With revTPSS, we obtain for tetragonal PoGa2Se4 (1 0 1) in I4/m, tetragonal (9.7 Å thick layer) (remark: doubtful: it includes the strain energy of another functional's geometry) a surface energy of 0.29 J/m^2.
Calculations on the neutral fluorine vacancy (site 2 of 6) in triclinic AuSb2F12 in P-1, triclinic (supercell of 30 atoms) with DFT-LDA (remark: doubtful: a label or description may not fit the structure that was computed) yield a DOS near E_F (about ±0.4 eV) of 0.216 states/eV per atom.
Calculations on a freestanding sheet of rhombohedral PtSnHfSe6 in R3, rhombohedral (3 layers thick) with HISS yield a computed E_gap of 1.80 eV.
With HISS, we obtain for RbMg4Sb3 in P4/mmm a computed largest gap near E_F of 1.415 eV and a computed energy gap between occupied and unoccupied states of 1.415 eV.
With TASK, we obtain for hexagonal CaBaAs2 (11-20) in P-6m2, hexagonal (14.2 Å thick layer) an electron affinity of 1.95 eV.
Calculations on C14 Cr2Ti (10-10) (8.4 Å thick layer) with DFT-LDA yield a DOS near E_F (about ±0.2 eV) of 1.233 states/eV per atom.
Calculations on a platinum-on-palladium substitution (4-fold site) in orthorhombic Pd2BaP2 in Cmme, orthorhombic (sublattice concentration 1/12) with r2SCAN meta-GGA (remark: doubtful: the cells may differ in a second way, such as a distortion that only some of them made, so their differences needn't come from the stated change) yield a DOS near E_F (about ±0.4 eV) of 0.425 states/eV per atom.
Calculations on cubic MnCrVGe in F-43m, cubic with r2SCAN meta-GGA (remark: doubtful) yield a length of lattice vector a of 5.826 Å.
Calculations on orthorhombic VCs3O2S2 (1 0 0) in Imm2, orthorhombic (16.3 Å thick layer) with HSE06 hybrid DFT yield a computed E_gap of 3.24 eV.
With DFT (PBEsol), we obtain for a (001)-cut slab of ZnNaCsS2 (~8 Å thick, indexed on the ordered crystal's axes, outermost S replaced by O) an ionization potential (IP) of 3.68 eV.
Calculations on cubic AlTl2NaF6 (1 1 0) in Fm-3m, cubic (11.7 Å thick layer) with HSEsol+SOC yield a computed lowest direct bandgap of 4.984 eV.
With MS1, we obtain for tetragonal SnAg4Sb in P4/mmm, tetragonal a DOS near E_F (about ±0.2 eV) of 0.323 states/eV per atom.
Calculations on tetragonal Al3Ru2 (1 0 1) in I4/mmm, tetragonal (12.0 Å thick layer) with r2SCAN meta-GGA yield a DOS near E_F (about ±0.2 eV) of 0.342 states/eV per atom.
Calculations on the neutral gold vacancy (next to 3 Au) in orthorhombic GaAu3Sr2 in Pmm2, orthorhombic (supercell of 24 atoms) with r²SCAN+SOC yield a DOS near E_F (about ±0.4 eV) of 0.492 states/eV per atom.
With r2SCAN meta-GGA, we obtain for a neutral P-on-Sb antisite (site 2 of 5) in In5AlPSb5 in P1 (36-atom cell) an average outward relaxation of the first-neighbor shell around the defect of -0.210 Å and a maximum displacement of a host atom from its unrelaxed position of 0.240 Å.
Calculations on triclinic Hf4SSe4Te3 in P1, triclinic with HSE06+D3(BJ) yield a DOS near E_F (about ±0.4 eV) of 0.138 states/eV per atom.